First-principles data

Formula  Space group  System  Functional  Half the trace of the surface stress tensor (tensile positive) [N/m]
LaRu2B2(001) surface  #70  Ru termination above LaB2  r2SCAN  0.8
Zr2V3Ru  P63/mmc  (10-11) surface, ending in half a plane of Ru over ZrV  r2SCAN  2.1